DFT results

Q: What does M06-SX give for Mo6Al7 (space group R-3m) (+2% uniaxial strain along [0001])?
A: The computed band gap is 0.00 eV.